At the optB88-vdW level, cubic IrAu$_7$ (space group Fm$\bar{3}$m) shows an E$_{form}$ of 0.16 eV atom⁻¹.
At the PBEsol level, hexagonal Ga$_5$C$_3$N (space group P6$_3$mc) shows an E$_{form}$ of 0.28 eV atom⁻¹.
At the rVV10 level, C3H5Br5NNb (space group Pna21) shows an E$_{form}$ of -0.57 eV atom⁻¹.
According to MACE-MPA-0 (machine-learned potential), monoclinic Mg$_3$Hg$_2$ZnTe$_6$ (space group Cm) has an E$_{form}$ of -0.58 eV atom⁻¹.
At the PBEsol level, monoclinic RuAsTe (space group P2$_1$) shows an E$_{form}$ of -0.37 eV atom⁻¹.
According to LDA, tetragonal CaOsCoC$_2$ (space group I$\bar{4}$m2) has an E$_{form}$ of 0.05 eV atom⁻¹.
According to PBEsol, trigonal Mo$_4$Ru$_3$Ni$_3$ (space group P3m1) has an E$_{form}$ of 0.20 eV atom⁻¹.
At the LAK level, ZrIr2Pt (space group P4/mmm) shows an E$_{form}$ of -0.91 eV atom⁻¹.